A neutral Mo vacancy in MoPd6Zn (space group P4/mmm) (32-atom cell, from the pure elements) was studied in r²SCAN+SOC, where its defect formation enthalpy ΔH_f equals 1.08 eV.
Within DFT-PBEsol, neutral antisite titanium on the nickel sublattice (Ti_Ni) in TiRuNiAl (space group F-43m) (vs. pure elements, 32 atoms/cell) is found to have a defect formation enthalpy ΔH_f of 0.69 eV.
Co substituting for Mg in MgCN2 (space group R-3m) (1 in 16) was studied in DFT-r2SCAN (remark: doubtful: two programs disagree under PBEsol), where its substitutional energy equals 3.48 eV.
Sn2SiSe2S2 (space group Cm) was studied in TASK (remark: doubtful: the cells may differ in a second way, such as a distortion that only some of them made, so their differences needn't come from the stated change), where its electron band mass equals 0.58 m₀.
Within optB88-vdW, a neutral Au-on-Sb antisite in In2Au4SbBi (space group I4/mmm) (32-atom cell) is found to have an electronic density of states near the Fermi level (within about 0.4 eV) of 0.411 states/eV per atom.
The (010) face of W7Ag (space group Cmmm) (film thickness 4.4 Å) was studied in r²SCAN+rVV10+SOC, where its E_vac − E_F equals 4.70 eV.
Within DFT-r2SCAN, the (010) face of Sr2Pd2Ga (space group C2/c) (film thickness 11.9 Å) is found to have a surface energy of 0.89 J m⁻².
Within DFT-r2SCAN, the (11-20) face of Li2SrSe2 (space group P-3m1) (film thickness 8.6 Å) is found to have a conduction band minimum below the vacuum level of 1.71 eV.
ordered Ba0.25Ca0.75MgBi2 (space group I4mm) was studied in DFT-r2SCAN, where its volume per atom equals 31.3 Å3/atom.
Within HSEsol, Nb6Si3S3TeSe2 (space group P31m) (remark: doubtful: it includes the strain energy of another functional's geometry) is found to have a ΔE_mix vs. P3m1 Nb2SiSTe and P3m1 Nb2SiSSe of -0.181 meV per atom.
ordered HgS0.25Se0.75 (space group Amm2) was studied in MACE-MPA-0 (machine-learned potential), where its bulk modulus B_0 equals 41 GPa.
Within DFT-r2SCAN, Zr2AgIn (space group I4/mmm) is found to have an electronic density of states near the Fermi level (within about 0.4 eV) of 0.910 states/eV per atom.
A neutral selenium vacancy (V_Se) (site 1 of 4) in ordered ZnS0.5Se0.5 (space group Cm) (vs. pure elements, 32 atoms/cell) was studied in PET-OMAD-S (machine-learned potential), where its defect formation enthalpy ΔH_f equals 3.18 eV.
ordered Ag2Cd0.5Hg0.5Br4 (space group Amm2) was studied in GFN1-xTB (tight binding), where its aggregate compressional wave velocity V_P equals 1.630 km/s, its transverse acoustic velocity v_T in polycrystalline form equals 0.801 km/s and its Debye temperature from elastic wave velocities equals 82.99 K.
Within SevenNet-l3i5 (machine-learned potential), Nb6Fe2CuNi (space group Fmm2) is found to have a volume per atom of 15.8 Å3/atom.
Neutral antisite titanium on the magnesium sublattice (Ti_Mg) (site 2 of 3) in Mg3TiRh4 (space group P4/mmm) (simulation box of 32 atoms) was studied in DFT-PBEsol, where its electronic density of states near the Fermi level (within about 0.4 eV) equals 0.355 states/eV per atom.
The (100) face of BaZn2AlGe (space group I4mm) (film thickness 8.9 Å) was studied in DFT-HSE06, where its calculated E_gap equals 0.00 eV.
The (100) face of Y3Pd2 (space group P4/mbm) (film thickness 15.4 Å) was studied in r²SCAN+D3(BJ), where its surface energy equals 1.47 J m⁻².
Within vdW-DF3-opt2, Sc3RhCu2 (space group P-3m1) (remark: doubtful: it includes the strain energy of another functional's geometry) is found to have a formation energy of -0.55 eV per atom.
Within DFT-HSE06, the (11-20) surface of Ru5Pt (space group P-6m2) (6.8 Å film) is found to have an E_vac − E_F of 4.63 eV.
Manganese at the cobalt position (Mn_Co) in LaCoC2 (space group Cc) (substituted fraction x = 1/8) was studied in AM05 (remark: doubtful: the moment doesn't fit the electron count, so bands are partly filled on this k-mesh), where its total spin moment m_s of the cell equals 1.869 μ_B and its maximum atom-resolved spin moment equals 1.990 μ_B.
The (001) face of Ba2GeO4 (space group I4/mmm) (film thickness 19.4 Å) was studied in HSEsol, where its calculated lowest direct bandgap equals 3.526 eV.
FeN2 (space group Pnnm) was studied in MACE-MPA-0 (machine-learned potential) (remark: doubtful: it relaxed to a cell whose proportions differ from the given one's by over 8%), where its formation energy equals 0.09 eV per atom.
LaZnSi (space group I-4m2) was studied in DFT-HSE06, where its electronic density of states near the Fermi level (within about 0.4 eV) equals 0.440 states/eV per atom.
The (100) surface of Ir3Cu4Al3 (space group P2/m) (11.3 Å film) was studied in PET-OMat-S (machine-learned potential), where its surface energy equals 1.73 J m⁻².
Neutral antisite sulfur on the selenium sublattice (S_Se) (site 3 of 4) in Zn3SSe2 (space group Cm) (vs. pure elements, 36 atoms/cell) was studied in PET-MAD-S 1.6 (machine-learned potential), where its defect formation enthalpy ΔH_f equals -0.26 eV.
Within DFT-r2SCAN, a neutral As vacancy (next to 2 Ga and 2 In) in In3GaAl2As6 (space group Cm) (36-atom cell, from the pure elements) is found to have a defect formation enthalpy ΔH_f of 3.13 eV.
Within DFT-HSE06, gallium at the cobalt position (Ga_Co) (next to 8 Fe and 4 Pt) in Fe6Co3Pt4Ni3 (space group Cmmm) (substituted fraction x = 1/6) (remark: doubtful: the cells may differ in a second way, such as a distortion that only some of them made, so their differences needn't come from the stated change) is found to have a substitutional energy of -0.31 eV.
A neutral iron vacancy (V_Fe) in Ca2FeSbO6 (space group P21/c) (simulation box of 40 atoms) was studied in DFT-HSE06 (remark: not the ground state), where its mean outward displacement of first-shell atoms from the defect site equals 0.107 Å and its maximum atomic displacement in the host lattice equals 0.317 Å.
A neutral Te-on-Se antisite (site 2 of 2) in Pt3TeSSe4 (space group P3) (27-atom cell, from the pure elements) was studied in DFT-HSE06 (remark: doubtful: it includes the strain energy of another functional's geometry), where its defect formation enthalpy ΔH_f equals 0.04 eV.
D1a MoNi4 was studied in AM05, where its electronic density of states near the Fermi level (within about 0.2 eV) equals 1.032 states/eV per atom.
Within r²SCAN+D4, neutral antisite zinc on the tellurium sublattice (Zn_Te) (site 1 of 2) in Zn7S5Te2 (space group Cm) (simulation box of 28 atoms) is found to have a calculated maximum gap around the Fermi energy of 0.625 eV and a calculated energy of the lowest unoccupied state relative to the highest occupied state of 0.625 eV.